When the (0 1 0) surface plane of Ag3SiTe4 [Pmn21] (slab thickness = 7.6 Å) is calculated with DFT-r2SCAN, the surface energy per unit area is 0.14 J m⁻².

When Co substituting for Pt (4-fold site) in Ba2Pt3CuGe4 [C222] (1 in 9) is calculated with HISS, the near-Fermi-level density of states (DOS, window half-width ≈ 0.4 eV) is 0.362 states/eV per atom.

We ran DFT-PBEsol on BaMgPdAl [R3m] and found that its lowest Γ-point phonon frequency excluding acoustic modes (imaginary reported as negative) is 60.96 cm^-1.

When Sn4Si4C5Ge3 [P1] is calculated with DFT-r2SCAN, the near-Fermi-level density of states (DOS, window half-width ≈ 0.4 eV) is 0.090 states/eV per atom.

We ran AM05 on Au substituting for Cu in NiCu2Al3 [P4/mmm] (1 in 8) (remark: doubtful: it includes the strain energy of another functional's geometry) and found that its substitution energy E_sub is -0.09 eV.

We ran DFT-PBEsol on CuAg3Hf2P4 [Cm] and found that its near-Fermi-level density of states (DOS, window half-width ≈ 0.4 eV) is 0.163 states/eV per atom.

We ran LAK on a neutral O interstitial (O_i) in Ga2Al5As7 [Imm2] (28-atom supercell, referenced to the pure elements) (remark: doubtful: it includes the strain energy of another functional's geometry) and found that its ΔE_f is -1.70 eV.

We ran DFT-HSE06 on orthorhombic HfMo2O8 and found that its calculated band gap E_g is 4.61 eV.